Calculations on the gas-phase dissociative ionization e⁻ + Ta(OEt)3 → Ta(OEt)2⁺ + OEt + 2 e⁻ with B2GP-PLYP-D3(BJ)//ωB97X-D3(BJ) (remark: not checked against measurements; a ground state's spin is unsure; a structure keeps a stray imaginary mode) yield a thermodynamic threshold (T = 0 K) of 11.36 eV.
Calculations on the gas-phase dissociative electron attachment e⁻ + ZrCl4(PMe3) → ZrCl3(PMe3) + Cl⁻ with PBE0-D3(BJ)//ωB97X-D3(BJ) (remark: not checked against measurements) yield a thermodynamic threshold (T = 0 K) of 1.10 eV.
With PBE0-D3(BJ)//ωB97X-D3(BJ), we obtain for the gas-phase ion-pair formation e⁻ + WBr5 → WBr4⁺ + Br⁻ + e⁻ (remark: not checked against measurements) a thermodynamic threshold (T = 0 K) of 6.61 eV.
With B2GP-PLYP-D3(BJ)//ωB97X-D3(BJ), we obtain for the gas-phase ion-pair formation e⁻ + EtC≡CEt → CH3CH2CCCH2CH2⁺ (rearranged) + H⁻ + e⁻ (parent molecule: 3-hexyne) (remark: not checked against measurements) a thermodynamic threshold (T = 0 K) of 10.22 eV.
With ωB97M-V//ωB97X-D3(BJ), we obtain for the gas-phase ion-pair formation e⁻ + Ir(acac)(C2H4) → Ir(C2H4)⁺ + acac⁻ + e⁻ (acac: acetylacetonato) (remark: not checked against measurements) a thermodynamic threshold (T = 0 K) of 8.40 eV.
Calculations on the gas-phase dissociative ionization e⁻ + AlF3(NHMe2) → AlF3 + HNMe2⁺ + 2 e⁻ with r2SCAN-D4//ωB97X-D3(BJ) (remark: not checked against measurements) yield a thermodynamic threshold (T = 0 K) of 9.90 eV.
With r2SCAN-D4//ωB97X-D3(BJ), we obtain for the gas-phase ion-pair formation e⁻ + Mo(C2H4)(CO)3 → Mo(CO)3⁻ + C2H4⁺ + e⁻ (remark: not checked against measurements) a thermodynamic threshold (T = 0 K) of 10.16 eV.
With PBE0-D3(BJ)//ωB97X-D3(BJ), we obtain for the gas-phase dissociative electron attachment e⁻ + SbH2Me → SbH2⁻ + CH3 (remark: not checked against measurements) a thermodynamic threshold (T = 0 K) of 1.06 eV.
With B2GP-PLYP-D3(BJ)//ωB97X-D3(BJ), we obtain for the gas-phase dissociative electron attachment e⁻ + Ru(acac)(CO) → Ru(CO) + acac⁻ (acac: acetylacetonato) (remark: not checked against measurements) a thermodynamic threshold (T = 0 K) of 1.09 eV.
Calculations on the gas-phase dissociative electron attachment e⁻ + GeMe3(acac) → GeMe3⁻ + acac (acac: acetylacetonato) with r2SCAN-D4//ωB97X-D3(BJ) (remark: not checked against measurements) yield a thermodynamic threshold (T = 0 K) of 2.04 eV.
Calculations on the gas-phase dissociative ionization e⁻ + SeMe(SiH3) → Se(SiH3) + CH3⁺ + 2 e⁻ with r2SCAN-D4//ωB97X-D3(BJ) (remark: not checked against measurements) yield a thermodynamic threshold (T = 0 K) of 12.61 eV.
With B2GP-PLYP-D3(BJ)//ωB97X-D3(BJ), we obtain for the gas-phase reaction e + GaCl₂(OH) → GaCl(OH) + Cl⁺ + 2e (remark: not checked against measurements) a thermodynamic threshold (T = 0 K) of 17.06 eV.
Calculations on the gas-phase electron-impact dissociative ionization e + ScBr₂(NH₂) → ScBr(NH₂)⁺ + Br + 2e with CCSD(T)//ωB97X-D3(BJ) (remark: not checked against measurements) yield a thermodynamic threshold (T = 0 K) of 11.17 eV.
With CCSD(T)//ωB97X-D3(BJ), we obtain for the gas-phase dissociative ionization e⁻ + HCOOH → O2CH⁺ (rearranged) + H + 2 e⁻ (parent molecule: formic acid) a thermodynamic threshold (T = 0 K) of 12.25 eV.
With ωB97M-V//ωB97X-D3(BJ), we obtain for the gas-phase electron-impact dissociative ionization e + NbCl₅(AsH₃) → NbCl₅⁺ + AsH₃ + 2e (remark: not checked against measurements) a thermodynamic threshold (T = 0 K) of 10.61 eV.
With CCSD(T)//ωB97X-D3(BJ), we obtain for the gas-phase dissociative electron attachment e⁻ + ScH2(OH) → ScH(OH) + H⁻ (remark: not checked against measurements) a thermodynamic threshold (T = 0 K) of 2.46 eV.
Calculations on the gas-phase electron-impact dissociative ionization e + VO(NH₂)₂ → VO(NH₂)⁺ + NH₂ + 2e with r2SCAN-D4//ωB97X-D3(BJ) (remark: not checked against measurements) yield a thermodynamic threshold (T = 0 K) of 11.47 eV.
With ωB97M-V//ωB97X-D3(BJ), we obtain for the gas-phase dissociative ionization e⁻ + GeF4(OMe2) → GeF3(OMe2)⁺ + F + 2 e⁻ (remark: not checked against measurements) a thermodynamic threshold (T = 0 K) of 12.22 eV.
Calculations on the gas-phase ion-pair formation e⁻ + MeOCH2CH2OMe → CH3OCH2CH2OCH2⁺ (rearranged) + H⁻ + e⁻ (parent molecule: 1,2-dimethoxyethane) with ωB97M-V//ωB97X-D3(BJ) (remark: not checked against measurements) yield a thermodynamic threshold (T = 0 K) of 9.42 eV.
Calculations on the gas-phase dissociative ionization e⁻ + SnMe3I → SnMe3 + I⁺ + 2 e⁻ with ωB97M-V//ωB97X-D3(BJ) (remark: not checked against measurements) yield a thermodynamic threshold (T = 0 K) of 13.32 eV.
Calculations on dissociative electron capture by gaseous MoSF₃ to give MoF₃⁻ and atomic sulfur with B2GP-PLYP-D3(BJ)//ωB97X-D3(BJ) (remark: not checked against measurements; a ground state's spin is unsure) yield a thermodynamic threshold (T = 0 K) of 2.81 eV.
With PBE0-D3(BJ)//ωB97X-D3(BJ), we obtain for the gas-phase dissociative ionization e⁻ + CoF2Cl → CoF2 + Cl⁺ + 2 e⁻ (remark: not checked against measurements) a thermodynamic threshold (T = 0 K) of 15.04 eV.
Calculations on the PCl₂ + H⁻ channel of DEA to gaseous PHCl₂ with CCSD(T)//ωB97X-D3(BJ) (remark: not checked against measurements) yield a thermodynamic threshold (T = 0 K) of 2.34 eV.
Calculations on the gas-phase dissociative electron attachment e⁻ + Ru(Me-amd) → Ru + Me-amd⁻ (Me-amd: N,N'-dimethylacetamidinato) with r2SCAN-D4//ωB97X-D3(BJ) (remark: not checked against measurements; a ground state's spin is unsure; an atom's spin-orbit lowering may be too small) yield a thermodynamic threshold (T = 0 K) of 1.14 eV.
With CCSD(T)//ωB97X-D3(BJ), we obtain for electron-impact ion-pair formation from gas-phase AsH₂(CF₃) giving rearranged AsH(CF₃)⁺ and H⁻ (remark: not checked against measurements) a thermodynamic threshold (T = 0 K) of 11.22 eV.
Calculations on dissociative ionization of gaseous As(SH)₃ by electron impact to give As(SH)₂ + SH⁺ + 2 e⁻ with ωB97M-V//ωB97X-D3(BJ) (remark: not checked against measurements) yield a thermodynamic threshold (T = 0 K) of 12.82 eV.
With PBE0-D3(BJ)//ωB97X-D3(BJ), we obtain for the gas-phase dissociative electron attachment e⁻ + SnCl3(OPh) → SnCl2(OPh)⁻ + Cl (remark: not checked against measurements) a thermodynamic threshold (T = 0 K) of -0.53 eV.
Calculations on the gas-phase dissociative electron attachment e⁻ + ZnCl(hmds) → ZnCl + hmds⁻ (hmds: bis(trimethylsilyl)amido) with B2GP-PLYP-D3(BJ)//ωB97X-D3(BJ) (remark: not checked against measurements) yield a thermodynamic threshold (T = 0 K) of 1.42 eV.
With B2GP-PLYP-D3(BJ)//ωB97X-D3(BJ), we obtain for the gas-phase electron-impact dissociative ionization e + W(CO)₅(PH₃) → W(CO)₄(PH₃)⁺ + CO + 2e (remark: not checked against measurements) a thermodynamic threshold (T = 0 K) of 9.88 eV.
With r2SCAN-D4//ωB97X-D3(BJ), we obtain for electron-impact ion-pair formation from gas-phase Si(CF₃)Cl giving rearranged Si(CF₃)⁺ and Cl⁻ (remark: not checked against measurements) a thermodynamic threshold (T = 0 K) of 7.65 eV.
With PBE0-D3(BJ)//ωB97X-D3(BJ), we obtain for the VI₃ + I⁻ channel of DEA to gaseous VI₄ (remark: not checked against measurements) a thermodynamic threshold (T = 0 K) of -1.18 eV.
Calculations on the gas-phase dissociative electron attachment e⁻ + H2NO → HNO⁻ + H with B2GP-PLYP-D3(BJ)//ωB97X-D3(BJ) (remark: not checked against measurements) yield a thermodynamic threshold (T = 0 K) of 2.31 eV.